Calculated properties

antimony selenide (Sb<sub>2</sub>Se<sub>3</sub>) (Pnma), free-standing 2D crystal, 1L nanosheet | PBE+D3(BJ) | mean nearest-neighbor separation: 2.719 angstrom | thickness between the outermost atoms: 6.299 angstrom | a: 3.992 angstrom | lattice parameter b: 9.645 angstrom
NbMoN<sub>2</sub> (P6<sub>3</sub>/mmc), (11-20)-oriented surface, film 7.3 angstroms in thickness | DFT-PBE | mean nearest-neighbor separation: 2.107 angstrom | slab thickness between the outermost nuclei: 5.751 angstrom | shortest interatomic distance: 2.061 angstrom
Ga4SeS3 (Cm), sheet, 3 layers | r²SCAN+D3(BJ) | mean nearest-neighbor separation: 2.347 angstrom | thickness between the outermost atoms: 20.35 angstrom | avg. interlayer spacing: 7.817 angstrom
LuCoMnSi<sub>2</sub> (I-4m2), (100)-oriented surface, film 5.8 angstroms in thickness | DFT-PBE | mean nearest-neighbor separation: 2.415 angstrom | slab thickness between the outermost nuclei: 4.090 angstrom | shortest interatomic distance: 2.210 angstrom
rutile (titanium dioxide), (110)-oriented surface, film 6.4 angstroms in thickness | DFT (LDA) | mean nearest-neighbor separation: 1.831 angstrom | slab thickness between the outermost nuclei: 5.912 angstrom | shortest interatomic distance: 1.755 angstrom
CdAl2SnSb4 (Cm), (010) surface, 6.7 Å film | DFT-PBEsol | mean nearest-neighbor separation: 2.698 angstrom | slab thickness between the outermost nuclei: 5.327 angstrom | shortest interatomic distance: 2.649 angstrom
Li<sub>3</sub>Ag (P6<sub>3</sub>/mmc), (0001)-oriented surface, film 7.0 angstroms in thickness | DFT-PBEsol | mean nearest-neighbor separation: 2.745 angstrom | slab thickness between the outermost nuclei: 4.556 angstrom | shortest interatomic distance: 2.667 angstrom
ZrWTe<sub>8</sub> (P422), (100)-oriented surface, film 13.2 angstroms in thickness | DFT-PBE | mean nearest-neighbor separation: 2.868 angstrom | slab thickness between the outermost nuclei: 10.72 angstrom | shortest interatomic distance: 2.831 angstrom
rhombohedral CsGeBr3 (R3m), (11-20) surface, 8.0 Å film | DFT-PBE | mean nearest-neighbor separation: 2.773 angstrom | slab thickness between the outermost nuclei: 7.151 angstrom | shortest interatomic distance: 2.513 angstrom
HfTiSi<sub>4</sub> (P2/c), (001)-oriented surface, film 6.3 angstroms in thickness | DFT-PBEsol | mean nearest-neighbor separation: 2.445 angstrom | slab thickness between the outermost nuclei: 5.846 angstrom | shortest interatomic distance: 2.370 angstrom
Ni<sub>3</sub>Al<sub>4</sub> (C2/m), (001)-oriented surface, film 13.6 angstroms in thickness | DFT-PBEsol | mean nearest-neighbor separation: 2.379 angstrom | slab thickness between the outermost nuclei: 11.92 angstrom | shortest interatomic distance: 2.334 angstrom
ZnAsS (Pnma), (010)-oriented surface, film 5.5 angstroms in thickness | DFT-r2SCAN | mean nearest-neighbor separation: 2.334 angstrom | slab thickness between the outermost nuclei: 4.106 angstrom | shortest interatomic distance: 2.282 angstrom
Ni<sub>3</sub>Sn<sub>2</sub>Sb<sub>2</sub> (C2/m), (001)-oriented surface, film 10.2 angstroms in thickness | DFT-PBEsol | mean nearest-neighbor separation: 2.543 angstrom | slab thickness between the outermost nuclei: 8.330 angstrom | shortest interatomic distance: 2.449 angstrom
lakargiite (calcium zirconate), (100)-oriented surface, film 11.6 angstroms in thickness | DFT-PBE | mean nearest-neighbor separation: 2.091 angstrom | slab thickness between the outermost nuclei: 10.47 angstrom | shortest interatomic distance: 1.943 angstrom
nickel monoaluminide (NiAl) (Pmmn), (001)-oriented surface, film 10.2 angstroms in thickness | DFT-PBE | mean nearest-neighbor separation: 2.447 angstrom | slab thickness between the outermost nuclei: 8.447 angstrom | shortest interatomic distance: 2.440 angstrom
Pb<sub>3</sub>CSe (P3m1), free-standing 2D crystal, 2-layer | rev-vdW-DF2 | mean nearest-neighbor separation: 2.667 angstrom | thickness between the outermost atoms: 17.27 angstrom | avg. interlayer spacing: 10.21 angstrom
Rb2OsBr6 (Fm-3m), (111) surface, 11.9 Å film | DFT-PBEsol | mean nearest-neighbor separation: 2.718 angstrom | slab thickness between the outermost nuclei: 8.844 angstrom | shortest interatomic distance: 2.475 angstrom
ZrNbC<sub>2</sub> (R-3m), (10-10)-oriented surface, film 4.6 angstroms in thickness | DFT-PBEsol | mean nearest-neighbor separation: 2.083 angstrom | slab thickness between the outermost nuclei: 3.523 angstrom | shortest interatomic distance: 1.991 angstrom
2H-WSSe (P63mc), sheet, 3 layers | r²SCAN+D3(BJ) | mean nearest-neighbor separation: 2.450 angstrom | thickness between the outermost atoms: 16.01 angstrom | avg. interlayer spacing: 6.389 angstrom
Al3P2As (Imm2), (010) surface, 11.8 Å film | DFT-PBEsol | mean nearest-neighbor separation: 2.361 angstrom | slab thickness between the outermost nuclei: 10.19 angstrom | shortest interatomic distance: 2.330 angstrom
TiNiGe (Pnma), (010)-oriented surface, film 5.6 angstroms in thickness | DFT-PBEsol | mean nearest-neighbor separation: 2.393 angstrom | slab thickness between the outermost nuclei: 4.240 angstrom | shortest interatomic distance: 2.311 angstrom
Cd2ZnSSe2 (Cm), (010) surface, 8.4 Å film | DFT-PBE | mean nearest-neighbor separation: 2.438 angstrom | slab thickness between the outermost nuclei: 6.846 angstrom | shortest interatomic distance: 2.281 angstrom
HfSiC2 (R3m), (11-20) surface, 9.8 Å film | DFT-PBEsol | mean nearest-neighbor separation: 1.926 angstrom | slab thickness between the outermost nuclei: 8.565 angstrom | shortest interatomic distance: 1.812 angstrom
WMo (Cmmm), (100)-oriented surface, film 9.4 angstroms in thickness | DFT-PBEsol | mean nearest-neighbor separation: 2.640 angstrom | slab thickness between the outermost nuclei: 7.564 angstrom | shortest interatomic distance: 2.611 angstrom
KO<sub>3</sub>Br, (11-20)-oriented film, ~12 Å thick, outermost O replaced by Se | DFT-PBEsol | mean nearest-neighbor separation: 1.958 angstrom | thickness between the outermost atoms: 12.66 angstrom | nearest-neighbor distance between a substituted site and the rest of the film: 2.279 angstrom
ZrSnSe<sub>2</sub>Te<sub>2</sub> (P2/m), free-standing 2D crystal, 2-layer | PBE+D3(BJ) | mean nearest-neighbor separation: 2.780 angstrom | thickness between the outermost atoms: 10.29 angstrom | avg. interlayer spacing: 6.542 angstrom
W<sub>3</sub>Mo<sub>2</sub> (Fmmm), (010)-oriented surface, film 8.9 angstroms in thickness | DFT-PBEsol | mean nearest-neighbor separation: 2.664 angstrom | slab thickness between the outermost nuclei: 6.564 angstrom | shortest interatomic distance: 2.653 angstrom
C54 TiSi2 (Fddd), (001) surface, 8.5 Å film | DFT-PBEsol | mean nearest-neighbor separation: 2.499 angstrom | slab thickness between the outermost nuclei: 6.389 angstrom | shortest interatomic distance: 2.474 angstrom
PdNiSi<sub>2</sub> (P2<sub>1</sub>/m), (010)-oriented surface, film 8.4 angstroms in thickness | DFT (LDA) | mean nearest-neighbor separation: 2.262 angstrom | slab thickness between the outermost nuclei: 6.614 angstrom | shortest interatomic distance: 2.184 angstrom
Li<sub>2</sub>CdSnGe<sub>2</sub> (R3m), (11-20)-oriented surface, film 8.9 angstroms in thickness | DFT-PBEsol | mean nearest-neighbor separation: 2.679 angstrom | slab thickness between the outermost nuclei: 7.418 angstrom | shortest interatomic distance: 2.638 angstrom
beta-Sn (I41/amd), (100) surface, 14.5 Å film | DFT (LDA) | mean nearest-neighbor separation: 2.963 angstrom | slab thickness between the outermost nuclei: 11.60 angstrom | shortest interatomic distance: 2.960 angstrom
trigonal tellurium, (0001)-oriented surface, film 4.0 angstroms in thickness | DFT-PBE | mean nearest-neighbor separation: 2.613 angstrom | slab thickness between the outermost nuclei: 1.312 angstrom | shortest interatomic distance: 2.613 angstrom